Within r2SCAN, CoAlO3 [R-3] is found to have a net magnetic moment μ of 0.00 Bohr magnetons per atom.

Sr4Al4Si4H3 [P3m1] was studied in r2SCAN, where its computed energy band gap equals 0.00 eV.